Relaxed structures from a DFT study of interstitial O near the interface of HfO2 on Si(001)

They can include metastable forms and reference structures, such as a clean host or a free molecule. Learned potentials proposed many of the starting structures, and made any amorphous part.

A periodic cell (H8Hf78O181Si208, charge -1, net moment 1 μB), relaxed in HSE06:
475
Lattice="10.8885 10.8885 0 -10.8885 10.8885 0 -0.3885 -0.5417 31.6355" pbc="T T T"
O 1.262 9.263 0.238
O 1.318 20.246 0.206
O 1.194 4.145 0.311
Si -3.357 8.385 0.291
O 1.171 15.012 0.32
Si 7.635 8.399 0.411
Si 0.188 10.481 0.369
Si -5.604 10.658 0.38
Si 5.364 10.719 0.443
Si 0.158 21.383 0.426
Si 2.416 3.082 0.567
O -2.644 11.447 0.557
Si 2.403 13.96 0.558
Si -0.011 5.192 0.672
Si 2.377 8.186 0.745
Si -3.511 14.18 0.661
Si -5.117 15.919 0.72
Si -0.029 16.068 0.675
Si 2.378 19.119 0.738
Si 7.44 14.069 0.779
Si 5.837 15.862 0.75
Si -1.952 10.058 1.233
Si -3.999 12.048 1.478
Si 1.24 1.32 1.698
Si 9.325 9.487 1.714
Si 1.238 12.188 1.689
Si -1.581 4.032 1.941
Si -4.168 6.803 1.897
Si 6.679 6.813 1.91
Si -6.985 9.516 1.925
Si 3.917 9.509 1.886
Si 6.527 12.224 1.872
Si -1.634 14.917 1.904
Si 3.97 14.992 1.942
Si 3.994 4.07 1.961
Si 1.118 6.737 2.03
Si 1.128 17.627 1.99
Si 8.009 10.868 3.134
Si -5.546 13.423 3.142
Si -0.207 13.472 3.122
Si -0.16 2.605 3.162
Si -5.613 8.109 3.235
Si 5.27 8.135 3.242
Si -0.266 8.192 3.233
Si -8.347 10.919 3.216
Si 2.549 10.908 3.197
Si -0.269 19.04 3.219
Si 2.591 5.41 3.294
Si -2.826 5.484 3.308
Si -2.936 10.785 3.269
Si 5.214 13.553 3.304
Si 2.57 16.314 3.29
Si -2.86 16.354 3.298
Si 1.166 9.518 4.539
Si 6.657 9.515 4.54
Si -4.283 14.9 4.522
Si 1.158 14.878 4.518
Si 1.148 20.411 4.533
Si 1.193 4.004 4.552
Si 3.909 6.794 4.629
Si -4.273 9.447 4.62
Si -6.96 12.231 4.588
Si -1.541 12.168 4.56
Si 3.872 12.206 4.643
Si 9.355 12.191 4.552
Si 6.634 14.959 4.578
Si 3.902 17.68 4.628
Si -1.493 6.818 4.668
Si -1.524 17.686 4.655
Si 2.548 2.678 5.944
Si -0.131 5.39 5.94
Si 5.278 5.385 5.927
Si 2.526 8.161 5.934
Si -5.628 10.843 5.942
Si -0.182 10.843 5.94
Si 5.288 10.845 5.932
Si 10.693 10.846 5.937
Si -2.895 13.572 5.898
Si 8.002 13.577 5.913
Si -0.145 16.275 5.923
Si 2.511 19.051 5.924
Si -2.905 8.128 5.993
Si 7.977 8.162 5.952
Si 2.504 13.579 5.955
Si 5.264 16.296 5.96
Si 1.172 1.324 7.282
Si -1.522 4.042 7.275
Si 3.902 4.05 7.303
Si -4.265 6.766 7.318
Si 1.202 6.768 7.308
Si 6.624 6.774 7.277
Si -6.998 9.493 7.287
Si -1.54 9.497 7.323
Si 3.914 9.492 7.282
Si 9.342 9.498 7.318
Si -4.252 12.211 7.283
Si 1.16 12.211 7.3
Si 6.638 12.218 7.29
Si -1.532 14.928 7.261
Si 3.888 14.935 7.308
Si 1.193 17.65 7.297
Si -0.174 2.689 8.644
Si -2.879 5.405 8.629
Si -5.644 8.127 8.649
Si 5.257 8.12 8.641
Si -8.353 10.854 8.629
Si 2.55 10.855 8.623
Si -0.187 13.584 8.646
Si -2.881 16.307 8.607
Si 2.558 5.411 8.682
Si -0.181 8.12 8.664
Si -2.906 10.858 8.675
Si 7.984 10.858 8.678
Si -5.617 13.567 8.651
Si 5.266 13.568 8.655
Si 2.548 16.302 8.683
Si -0.185 19.007 8.657
Si -1.529 1.344 10.01
Si 1.177 4.038 10.025
Si -4.241 4.066 9.978
Si -1.539 6.747 10.019
Si -6.965 6.769 10.036
Si 3.93 6.769 10.033
Si -9.69 9.49 9.986
Si -4.295 9.485 10.014
Si 1.207 9.493 9.984
Si 6.597 9.481 10.013
Si -7.007 12.204 9.998
Si -1.534 12.234 10.01
Si 3.883 12.202 10.003
Si 1.171 14.926 10.026
Si -4.238 14.963 9.965
Si -1.542 17.635 10.012
Si -0.142 -0.02 11.335
Si -2.878 2.738 11.342
Si -0.14 10.873 11.33
Si -2.88 13.634 11.338
Si 2.537 2.667 11.384
Si -5.593 5.388 11.373
Si -0.171 5.402 11.398
Si 5.3 5.388 11.37
Si -8.337 8.144 11.362
Si -2.949 8.082 11.35
Si 2.557 8.144 11.36
Si 7.942 8.081 11.35
Si -5.67 10.847 11.372
Si 5.221 10.842 11.373
Si 2.534 13.556 11.383
Si -0.175 16.292 11.396
Si -1.541 9.485 12.575
Si 9.346 9.482 12.579
Si -4.314 12.31 12.612
Si 6.576 12.303 12.615
Si 3.931 4.021 12.707
Si 1.237 6.761 12.713
Si 3.927 14.909 12.709
Si 1.233 17.648 12.714
Si 1.187 1.314 12.779
Si -1.531 4.053 12.782
Si -4.27 6.724 12.792
Si 6.62 6.722 12.792
Si -7.014 9.48 12.777
Si 3.875 9.479 12.779
Si 1.186 12.204 12.779
Si -1.532 14.942 12.781
Si -2.909 10.925 13.793
Si 7.979 10.921 13.797
Si -0.204 8.142 13.943
Si -0.205 19.027 13.946
Si 2.64 5.401 14.078
Si -5.675 8.079 14.126
Si 5.214 8.076 14.127
Si -5.623 13.577 14.115
Si 5.263 13.576 14.114
Si 2.636 16.289 14.079
Si -0.134 2.717 14.153
Si -2.898 5.367 14.191
Si -8.354 10.851 14.181
Si 2.534 10.852 14.18
Si -0.135 13.607 14.153
Si -2.897 16.255 14.192
Si -4.219 9.59 15.137
Si 6.669 9.587 15.138
Si -1.653 1.312 15.282
Si -1.653 12.202 15.282
Si -1.429 6.767 15.392
Si -9.777 9.412 15.413
Si 1.11 9.415 15.413
Si -1.429 17.652 15.397
Si 1.3 4.087 15.495
Si -6.931 12.188 15.539
Si 3.954 12.189 15.54
Si 1.296 14.976 15.498
Si -4.304 4.021 15.579
Si -6.974 6.712 15.609
Si 3.917 6.71 15.612
Si -4.303 14.91 15.582
Si -2.784 8.347 16.421
Si 8.103 8.342 16.422
Si -0.573 10.595 16.55
Si 10.316 10.591 16.547
Si 1.979 7.608 16.628
Si 1.978 18.495 16.632
Si 0.326 5.86 16.694
Si -5.344 10.875 16.733
Si 5.543 10.873 16.73
Si 0.324 16.747 16.703
Si -3.215 13.178 16.754
Si 7.672 13.177 16.753
Si 2.905 2.959 16.865
Si 2.901 13.849 16.867
Si 5.135 5.197 17.091
Si 5.132 16.087 17.085
O -1.721 9.487 17.188
O 9.167 9.483 17.187
O -3.913 7.658 17.319
O 6.975 7.654 17.323
O -4.259 11.998 17.294
O 6.626 11.998 17.291
O 4.024 4.009 17.541
O 4.02 14.901 17.538
H -2.521 2.83 17.945
O 4.994 9.905 17.948
H -2.519 13.718 17.947
O -0.304 0.408 18.009
H 2.182 8.033 18.03
O -5.893 9.907 17.952
O -0.307 11.303 18.012
H 2.186 18.921 18.033
O 2.333 2.307 18.245
O -0.034 5.413 18.201
O -0.036 16.3 18.211
O 2.331 13.204 18.252
O -5.171 5.756 18.507
O 5.721 5.751 18.515
Hf -4.916 8.004 19.024
Hf 5.977 7.997 19.031
Hf -1.67 10.237 19.305
Hf 9.223 10.226 19.3
Hf 0.994 1.398 19.443
O -3.172 8.979 19.398
O 7.723 8.967 19.405
Hf 0.993 12.289 19.449
O -9.21 10.303 19.533
O 1.677 10.305 19.529
O -6.979 7.908 19.571
O 3.912 7.901 19.565
Hf -7.204 10.014 19.708
Hf 3.681 10.009 19.698
O -0.318 2.839 19.766
O -2.31 6.146 19.846
O -0.32 13.725 19.778
O -2.808 11.789 19.896
O 8.079 11.778 19.877
O -6.554 11.964 19.941
O 4.325 11.963 19.932
O -2.308 17.026 19.862
Hf -0.775 4.858 19.952
O 5.967 13.906 20.038
Hf -0.771 15.74 19.966
O -4.91 13.902 20.063
Hf -6.943 14.068 20.22
Hf 3.937 14.072 20.214
O -0.781 8.757 20.302
O -0.779 19.638 20.308
Hf -4.057 4.959 20.445
O 2.493 4.576 20.477
O 2.483 15.464 20.484
Hf -4.05 15.841 20.468
O -2.384 3.774 20.633
O -5.392 9.743 20.617
O 5.496 9.738 20.605
O -4.369 7.122 20.722
O 6.521 7.118 20.735
O -2.376 14.662 20.67
O -0.403 0.382 20.761
O -0.398 11.271 20.769
Hf -4.642 11.798 20.795
Hf 6.24 11.799 20.768
O 2.087 1.991 21.044
O 2.09 12.88 21.049
O 4.816 15.959 21.05
O 4.822 5.065 21.058
Hf 3.342 6.627 21.128
Hf 3.339 17.522 21.139
Hf -2.51 7.854 21.163
Hf -2.507 18.736 21.176
Hf -1.678 2.011 21.363
Hf -1.674 12.894 21.392
O 0.348 5.286 21.525
Hf -10.034 9.587 21.468
Hf 0.859 9.589 21.467
O 0.345 16.173 21.543
O 1.524 7.655 21.557
O -7.945 10.081 21.626
O 2.95 10.081 21.618
O 1.519 18.544 21.575
O -3.246 9.89 21.878
O 7.629 9.884 21.882
O -3.565 12.814 22.22
O 7.318 12.829 22.178
O -6.86 13.788 22.24
O 4.038 13.79 22.237
Hf 1.663 3.823 22.273
O -6.457 7.683 22.317
O 4.426 7.681 22.316
Hf 1.668 14.715 22.287
O -1.738 6.367 22.409
O -1.747 17.25 22.431
O -0.226 2.836 22.538
O -3.979 4.946 22.486
O -3.985 15.822 22.515
O -5.656 11.364 22.646
O 5.246 11.372 22.627
O -0.212 13.718 22.554
Hf 5.706 9.121 22.75
Hf -7.701 11.761 22.742
Hf 3.198 11.766 22.729
O -0.68 8.752 22.849
Hf -5.178 9.128 22.756
O 3.039 5.457 22.921
O 3.034 16.349 22.93
O -0.694 19.637 22.854
Hf 0.17 6.78 22.986
Hf 0.165 17.665 23.004
O -3.46 7.968 23.232
O 7.421 7.966 23.243
O -9.811 10.67 23.242
O 1.101 10.667 23.248
Hf -5.881 15.435 23.227
Hf 5.015 15.447 23.216
O -1.628 11.655 23.403
O 9.233 11.662 23.385
O 2.032 2.275 23.662
Hf -2.257 9.765 23.714
Hf 8.622 9.764 23.712
O 2.05 13.162 23.672
O 0.875 5.062 24.048
Hf -3.031 6.016 24.013
Hf -3.038 16.897 24.039
Hf 0.205 1.501 24.074
Hf -4.108 12.379 24.139
Hf 0.226 12.385 24.093
Hf 6.781 12.395 24.091
O 0.87 15.947 24.068
O 1.654 7.748 24.317
O 1.632 18.636 24.342
O -4.186 10.361 24.396
O 6.68 10.374 24.409
O -4.99 14.111 24.415
O 5.957 14.143 24.396
O -5.121 6.005 24.496
O 5.752 5.99 24.529
O 3.337 10.644 24.467
O -7.592 10.659 24.493
O -5.905 8.611 24.742
O 4.997 8.595 24.748
O -0.937 6.664 24.83
O -0.946 17.548 24.848
Hf 2.621 6.019 24.938
Hf 2.61 16.908 24.968
O 3.663 4.275 25.08
O 3.689 15.174 25.076
O -2.324 4.428 25.218
Hf 1.691 9.597 25.242
Hf -9.251 9.601 25.259
O -2.329 15.316 25.261
O 0.261 2.881 25.527
O 0.263 13.766 25.547
O -5.732 12.198 25.644
O 5.147 12.232 25.593
O -2.03 9.621 25.709
O 8.853 9.625 25.7
Hf -0.355 4.82 25.765
O -3.205 7.056 25.833
O -10.171 11.319 25.774
O 0.771 11.31 25.782
O -2.899 12.414 25.793
O 7.995 12.419 25.755
Hf -0.344 15.718 25.796
O -3.222 17.949 25.841
Hf -6.138 10.263 25.918
Hf 4.811 10.281 25.883
Hf -5.184 7.264 26.081
Hf 5.695 7.265 26.107
Hf -6.471 13.906 26.37
Hf 4.424 13.917 26.372
O 1.426 5.681 26.537
O -7.197 6.863 26.468
O 3.671 6.854 26.473
Hf -1.447 7.784 26.566
O 1.445 16.591 26.575
Hf -1.46 18.675 26.571
O 0.387 8.717 26.681
O 0.326 19.654 26.709
O -7.877 9.525 26.775
O 3.091 9.509 26.762
Hf -3.048 3.291 26.868
O -4.902 4.176 26.911
Hf -3.035 14.174 26.924
O -4.911 15.038 26.918
O 6.245 9.198 27.042
O -4.702 9.157 27.052
Hf 0.501 1.843 27.347
O 2.549 2.686 27.335
Hf 8.023 10.765 27.306
O 2.574 13.617 27.331
O -1.069 3.409 27.356
Hf -2.83 10.732 27.357
Hf 0.542 12.742 27.36
O -1.05 14.319 27.392
O -0.963 6.007 27.513
O -0.962 16.914 27.53
O -1.02 11.423 27.843
O -1.063 0.52 27.855
O 4.548 11.21 27.939
O -6.373 11.163 27.971
O 7.138 12.592 28.029
O -4.767 6.707 28.087
Hf 2.367 6.655 28.107
O 6.138 6.723 28.118
O -3.734 12.552 28.086
O -1.891 8.944 28.195
O 8.898 8.911 28.215
Hf 2.478 17.637 28.172
O -9.467 11.129 28.54
O 1.513 11.138 28.493
O 3.708 5.248 28.609
Hf 0.009 9.751 28.632
O 3.759 16.175 28.667
Hf -0.092 20.631 28.707
O -3.014 4.319 28.751
Hf 3.177 9.935 28.788
Hf -7.815 9.964 28.825
O -6.115 13.802 28.809
O 4.784 13.839 28.795
O -3.05 15.218 28.759
Hf -4.984 4.873 28.909
Hf -5.014 15.763 28.906
Hf -0.75 4.639 29.03
O -9.316 8.501 29.006
O 1.698 8.469 28.963
Hf -0.673 15.566 29.043
O 0.569 2.984 29.08
O -6.729 8.258 29.052
O 0.615 13.902 29.082
Hf 2.55 3.6 29.157
O 1.252 5.362 29.185
Hf -4.71 8.435 29.168
O 4.428 8.457 29.244
Hf 6.405 8.474 29.178
O -3.987 10.354 29.171
O 6.965 10.442 29.185
Hf 2.583 14.531 29.159
O 1.302 16.298 29.204
Hf -5.215 12.012 29.305
Hf 5.675 12.049 29.286
O -3.502 7.324 30.408
O 7.5 7.38 30.523
O -0.468 10.285 30.457
O 10.22 10.262 30.542
O -6.578 10.73 30.564
O 4.46 10.874 30.658
O -5.504 4.845 30.822
O -8.111 13.318 30.765
O 2.79 13.357 30.768
H -3.624 13.478 30.799
O -5.602 15.831 30.8
O -1.077 5.12 30.922
H 7.264 13.189 30.935
O -1.065 16.025 30.921
H 2.638 6.981 31.216
H 2.649 17.915 31.213
O -5.089 8.814 31.442
O 6.099 9.039 31.61

A periodic cell (H8Hf78O181Si208, charge -2), relaxed in HSE06:
475
Lattice="10.8885 10.8885 0 -10.8885 10.8885 0 -0.3885 -0.5417 31.6355" pbc="T T T"
O 1.202 9.323 0.247
O 1.291 20.236 0.226
O 1.152 4.123 0.326
Si 0.373 10.725 0.255
Si -5.504 10.835 0.315
O 1.168 15.037 0.314
Si -3.437 8.336 0.374
Si 7.627 8.389 0.434
Si 5.355 10.712 0.431
Si 0.149 21.386 0.431
Si -3.492 13.974 0.474
Si 2.403 3.091 0.586
Si 2.434 14.036 0.571
Si -0.036 5.189 0.664
Si 2.325 8.239 0.726
Si -5.025 15.81 0.709
Si -0.06 16.068 0.68
Si 7.416 14.07 0.789
Si 5.808 15.85 0.756
Si 2.382 19.139 0.768
O -1.084 10.525 0.909
Si 1.229 1.323 1.706
Si 9.31 9.497 1.724
Si 1.332 12.283 1.711
Si -1.896 9.445 1.82
Si -1.719 14.874 1.813
Si -1.612 4.047 1.947
Si 3.963 4.151 1.944
Si -4.288 6.784 1.944
Si 6.663 6.776 1.895
Si 3.9 9.511 1.877
Si -6.94 9.574 1.862
Si 6.498 12.225 1.873
Si -4.437 12.331 1.883
Si 1.084 6.757 2
Si 3.958 15.042 1.973
Si 1.1 17.639 1.992
Si 7.985 10.876 3.137
Si -0.242 13.504 3.081
Si -0.184 2.615 3.159
Si 5.257 8.12 3.22
Si -0.354 8.175 3.189
Si -8.352 10.902 3.199
Si -3.103 10.89 3.224
Si 2.55 10.916 3.199
Si -0.29 19.049 3.231
Si -2.879 5.486 3.31
Si 2.547 5.455 3.287
Si -5.703 8.141 3.257
Si -5.73 13.593 3.334
Si 5.182 13.558 3.303
Si -2.855 16.337 3.268
Si 2.531 16.342 3.312
Si 1.154 4.033 4.546
Si 1.098 9.541 4.499
Si 6.628 9.515 4.531
Si -1.593 12.188 4.511
Si 1.118 14.886 4.511
Si 1.127 20.425 4.533
Si 3.876 6.823 4.628
Si -4.358 9.501 4.617
Si 9.326 12.207 4.553
Si -4.295 14.981 4.58
Si 6.596 14.96 4.588
Si -1.554 17.686 4.649
Si -1.558 6.824 4.674
Si -7.073 12.233 4.656
Si 3.851 12.214 4.657
Si 3.854 17.699 4.658
Si -0.173 5.414 5.938
Si 2.47 8.189 5.906
Si 7.95 8.169 5.947
Si -0.24 10.869 5.912
Si 5.269 10.85 5.932
Si 10.666 10.86 5.936
Si -2.922 13.586 5.895
Si 2.47 13.592 5.95
Si 7.973 13.587 5.919
Si -0.173 16.288 5.925
Si 2.468 19.069 5.948
Si 2.471 2.712 5.98
Si 5.24 5.438 5.96
Si -2.961 8.178 5.972
Si -5.692 10.865 5.975
Si 5.228 16.309 5.964
Si 1.115 1.343 7.306
Si -1.557 4.063 7.276
Si 3.868 4.072 7.312
Si -4.299 6.793 7.307
Si 1.17 6.788 7.302
Si 6.594 6.811 7.297
Si -7.046 9.509 7.314
Si -1.575 9.516 7.312
Si 3.868 9.51 7.268
Si 9.313 9.509 7.313
Si -4.284 12.23 7.285
Si 1.119 12.222 7.283
Si 6.613 12.225 7.295
Si -1.561 14.941 7.261
Si 3.856 14.944 7.31
Si 1.157 17.659 7.308
Si -2.913 5.432 8.623
Si 5.216 8.149 8.645
Si -8.394 10.877 8.645
Si 2.513 10.874 8.614
Si -0.215 13.596 8.643
Si -2.911 16.323 8.608
Si -0.22 2.712 8.66
Si 2.525 5.434 8.684
Si -5.676 8.142 8.655
Si -0.213 8.141 8.656
Si -2.936 10.875 8.673
Si 7.959 10.869 8.68
Si -5.646 13.587 8.655
Si 5.237 13.579 8.654
Si 2.521 16.313 8.687
Si -0.219 19.021 8.661
Si -1.563 1.357 10.02
Si -4.268 4.084 9.972
Si 1.149 4.055 10.028
Si -6.991 6.778 10.04
Si -1.565 6.764 10.017
Si 3.902 6.786 10.036
Si -9.723 9.503 9.994
Si -4.319 9.498 10.014
Si 1.18 9.508 9.98
Si 6.565 9.5 10.016
Si -7.033 12.221 10.003
Si -1.559 12.246 10.008
Si 3.853 12.214 10
Si 1.145 14.935 10.025
Si -4.263 14.979 9.968
Si -1.572 17.647 10.016
Si -0.169 -0.005 11.341
Si -2.907 2.757 11.343
Si -0.163 10.885 11.329
Si -2.901 13.648 11.335
Si 2.513 2.685 11.387
Si -5.615 5.401 11.375
Si -0.195 5.419 11.398
Si 5.276 5.404 11.371
Si -2.971 8.098 11.352
Si 7.912 8.095 11.351
Si -8.361 8.156 11.362
Si 2.531 8.16 11.36
Si -5.691 10.861 11.372
Si 5.195 10.86 11.375
Si 2.511 13.568 11.383
Si -0.198 16.303 11.395
Si -1.559 9.495 12.578
Si 9.322 9.491 12.582
Si -4.33 12.32 12.611
Si 6.554 12.318 12.617
Si 3.912 4.034 12.709
Si 1.218 6.774 12.714
Si 3.908 14.919 12.709
Si 1.213 17.657 12.712
Si 1.167 1.326 12.781
Si -1.551 4.065 12.781
Si -4.288 6.734 12.793
Si 6.599 6.734 12.795
Si -7.033 9.49 12.775
Si 3.855 9.49 12.779
Si 1.166 12.214 12.779
Si -1.551 14.952 12.781
Si -2.922 10.939 13.796
Si 7.963 10.937 13.798
Si -0.219 8.151 13.945
Si -0.223 19.034 13.945
Si 2.626 5.415 14.079
Si -5.691 8.091 14.127
Si 5.196 8.088 14.129
Si -5.637 13.587 14.113
Si 5.246 13.588 14.114
Si 2.619 16.301 14.078
Si -0.151 2.73 14.154
Si -2.912 5.38 14.192
Si -8.369 10.861 14.179
Si 2.517 10.862 14.179
Si -0.152 13.618 14.153
Si -2.913 16.265 14.192
Si -4.228 9.598 15.136
Si 6.659 9.595 15.135
Si -1.664 1.321 15.287
Si -1.662 12.21 15.287
Si -1.437 6.771 15.397
Si -9.789 9.415 15.408
Si 1.099 9.421 15.413
Si -1.439 17.655 15.4
Si 1.292 4.094 15.492
Si -6.938 12.191 15.534
Si 3.944 12.195 15.534
Si 1.285 14.983 15.496
Si -4.315 4.029 15.577
Si -6.986 6.72 15.609
Si 3.907 6.718 15.617
Si -4.314 14.917 15.58
Si 8.093 8.348 16.419
Si -2.791 8.353 16.419
Si 10.31 10.595 16.545
Si 1.971 7.617 16.631
Si -0.58 10.6 16.552
Si 1.968 18.502 16.634
Si 0.323 5.864 16.697
Si -5.349 10.879 16.734
Si 5.535 10.88 16.723
Si 0.316 16.749 16.709
Si -3.224 13.187 16.757
Si 7.66 13.186 16.755
Si 2.9 2.96 16.857
Si 2.895 13.852 16.859
Si 5.129 5.2 17.094
Si 5.124 16.092 17.081
O -1.729 9.493 17.184
O 9.16 9.486 17.181
O -3.925 7.658 17.305
O 6.964 7.657 17.314
O -4.269 12.008 17.293
O 6.612 12.009 17.289
O 4.019 4.01 17.531
O 4.013 14.906 17.527
H -2.535 2.84 17.947
O -5.891 9.907 17.949
O 4.991 9.905 17.933
H -2.531 13.729 17.95
O -0.291 0.393 18.01
H 2.173 8.042 18.034
O -0.303 11.296 18.015
H 2.18 18.932 18.033
O 2.329 2.291 18.225
O -0.022 5.406 18.203
O 2.329 13.195 18.236
O -0.031 16.294 18.215
O 5.722 5.745 18.516
O -5.171 5.755 18.501
Hf -4.9 7.993 19.03
Hf 5.996 7.978 19.046
Hf -1.656 10.225 19.315
Hf 9.245 10.204 19.306
Hf 1.016 1.385 19.446
O 7.755 8.934 19.403
O -3.148 8.955 19.386
Hf 1.012 12.277 19.45
O -9.186 10.292 19.535
O 1.698 10.294 19.514
O -6.96 7.903 19.575
O 3.932 7.885 19.562
Hf -7.178 10.009 19.718
Hf 3.703 9.995 19.685
O -0.299 2.824 19.762
O -2.293 6.123 19.834
O -0.304 13.71 19.774
O -2.79 11.781 19.902
O 8.1 11.758 19.869
O -6.526 11.956 19.939
O 4.345 11.951 19.927
O -2.293 17 19.863
Hf -0.755 4.842 19.957
O 5.992 13.895 20.021
Hf -0.751 15.721 19.977
O -4.879 13.885 20.077
Hf -6.914 14.053 20.242
Hf 3.964 14.063 20.218
O -0.755 8.738 20.293
O -0.75 19.618 20.312
Hf -4.031 4.943 20.442
O 2.525 4.564 20.478
O 2.514 15.456 20.486
Hf -4.022 15.818 20.493
O -2.36 3.756 20.632
O -5.359 9.734 20.618
O 5.528 9.72 20.581
O -4.345 7.104 20.719
O 6.545 7.097 20.747
O -2.348 14.643 20.699
O -0.383 0.364 20.76
O -0.373 11.254 20.769
Hf -4.62 11.786 20.808
Hf 6.26 11.787 20.757
O -8.778 12.87 21.039
O 2.121 12.874 21.039
O 4.852 5.043 21.072
Hf 3.371 6.605 21.13
O 4.846 15.947 21.052
Hf 3.371 17.516 21.149
Hf -2.484 7.836 21.161
Hf -2.479 18.718 21.183
Hf -1.655 1.993 21.361
Hf -1.646 12.87 21.41
O 0.38 5.264 21.523
O 1.558 7.632 21.543
Hf -10.006 9.574 21.471
Hf 0.89 9.567 21.456
O 0.375 16.164 21.541
O -7.918 10.065 21.631
O 2.981 10.06 21.601
O 1.55 18.532 21.58
O -3.186 9.856 21.857
O 7.664 9.854 21.877
O -3.536 12.782 22.244
O 7.34 12.814 22.168
O 4.083 13.773 22.231
Hf 1.688 3.803 22.277
O -6.426 7.676 22.328
O 4.452 7.668 22.314
O -6.838 13.763 22.25
Hf 1.7 14.709 22.289
O -1.7 6.35 22.398
O -1.717 17.231 22.432
O -0.207 2.819 22.535
O -3.942 4.929 22.48
O -0.173 13.708 22.547
O -3.959 15.787 22.535
O 5.281 11.347 22.607
Hf 5.736 9.098 22.748
O -5.637 11.335 22.658
Hf 3.234 11.746 22.713
O -0.623 8.731 22.843
Hf -5.137 9.114 22.777
Hf -7.685 11.73 22.773
O 3.07 5.434 22.926
O 3.068 16.338 22.929
O -0.661 19.625 22.86
Hf 0.211 6.761 22.983
Hf 0.195 17.652 23.009
O -3.418 7.946 23.227
O 7.453 7.947 23.247
O -9.777 10.672 23.229
O 1.153 10.655 23.226
Hf 5.051 15.438 23.217
Hf -5.86 15.409 23.25
O -1.566 11.635 23.387
O 9.248 11.646 23.385
O 2.05 2.263 23.664
Hf -2.204 9.75 23.704
Hf 8.65 9.742 23.717
O 2.097 13.148 23.66
O 0.907 5.037 24.047
Hf -2.99 5.998 24.009
Hf -3.004 16.871 24.049
Hf 0.224 1.486 24.077
Hf 0.276 12.368 24.084
Hf 6.819 12.384 24.089
O 0.906 15.936 24.063
Hf -4.088 12.345 24.166
O 1.702 7.723 24.3
O 1.663 18.623 24.344
O -4.108 10.334 24.357
O 6.707 10.361 24.403
O 3.398 10.612 24.436
O -5.011 14.058 24.433
O 6.001 14.136 24.395
O -5.077 5.998 24.486
O 5.789 5.959 24.541
O -7.57 10.66 24.528
O 5.048 8.561 24.743
O -0.895 6.643 24.822
O -5.861 8.614 24.758
O -0.915 17.534 24.849
Hf 2.654 5.99 24.947
Hf 2.649 16.902 24.972
O 3.696 4.258 25.107
O 3.732 15.166 25.062
O -2.286 4.408 25.216
Hf 1.751 9.575 25.215
Hf -9.229 9.58 25.285
O -2.29 15.294 25.259
O 0.292 2.861 25.529
O 0.311 13.755 25.53
O 5.177 12.219 25.57
O -1.983 9.591 25.699
O 8.876 9.605 25.702
O -5.673 12.144 25.717
Hf -0.32 4.797 25.765
O -3.156 7.029 25.834
O -10.165 11.296 25.768
O 0.836 11.294 25.753
O -2.861 12.395 25.79
O 8.024 12.405 25.755
Hf -0.305 15.706 25.797
O -3.189 17.923 25.843
Hf 4.868 10.26 25.863
Hf -6.15 10.227 26.004
Hf -5.134 7.25 26.087
Hf 5.73 7.235 26.122
Hf -6.416 13.874 26.398
Hf 4.47 13.909 26.356
O 1.46 5.66 26.544
O -7.145 6.844 26.465
O 3.705 6.835 26.475
Hf -1.397 7.764 26.558
O 0.447 8.698 26.643
O 1.484 16.589 26.57
Hf -1.434 18.654 26.582
O 3.153 9.484 26.734
O 0.342 19.637 26.718
O -7.884 9.484 26.791
Hf -3.01 3.277 26.873
O -4.864 4.168 26.913
O -4.849 15.009 26.923
O -4.662 9.113 27.044
O 6.283 9.169 27.038
Hf -2.979 14.15 26.952
O 2.58 2.645 27.329
Hf -2.775 10.719 27.347
Hf 8.059 10.745 27.314
Hf 0.61 12.741 27.34
O 2.63 13.626 27.313
Hf 0.539 1.817 27.353
O -1.034 3.392 27.358
O -0.988 14.315 27.383
O -0.923 5.987 27.511
O -0.923 16.901 27.532
O -0.953 11.417 27.785
O -1.037 0.499 27.858
O 4.609 11.196 27.917
O 7.179 12.576 28.032
Hf 2.417 6.63 28.113
O -4.7 6.692 28.104
O 6.182 6.683 28.129
O -6.316 11.056 28.052
O -3.637 12.533 28.119
O -1.79 8.93 28.194
O 8.916 8.887 28.222
Hf 2.531 17.648 28.179
O 1.611 11.136 28.397
O -9.452 11.108 28.538
O 3.755 5.223 28.605
Hf 0.094 9.758 28.56
O 3.81 16.172 28.658
Hf -0.061 20.607 28.721
O -2.98 4.296 28.755
Hf 3.241 9.92 28.76
O -6.086 13.763 28.78
O 4.827 13.824 28.803
O -2.99 15.206 28.765
Hf -4.946 4.857 28.92
O 1.75 8.464 28.944
Hf -7.792 9.963 28.923
Hf -4.968 15.709 28.933
Hf -0.697 4.621 29.027
O -9.304 8.473 29.028
Hf -0.623 15.556 29.047
O 0.612 2.968 29.076
O -6.697 8.223 29.052
O -3.89 10.294 29.114
O 0.672 13.888 29.07
Hf 2.608 3.569 29.151
O 1.297 5.344 29.193
Hf -4.685 8.415 29.184
O 4.472 8.429 29.228
Hf 6.45 8.441 29.174
O 6.993 10.42 29.188
Hf 2.632 14.535 29.151
O 1.356 16.29 29.196
Hf 5.715 12.034 29.282
Hf -5.081 11.983 29.391
O -0.232 10.495 30.351
O -3.523 7.308 30.491
O 7.523 7.38 30.548
O 10.222 10.263 30.543
O -6.87 10.65 30.642
O 4.465 10.856 30.634
O -5.495 4.84 30.829
O -8.104 13.349 30.795
O 2.832 13.404 30.79
O -5.572 15.813 30.813
O -1.077 5.118 30.905
H 7.246 13.194 30.943
O -1.034 16.054 30.905
H -4.736 11.21 31.125
H 2.572 7.035 31.192
H 2.623 17.904 31.243
O -5.007 8.911 31.496
O 6.093 9.03 31.624
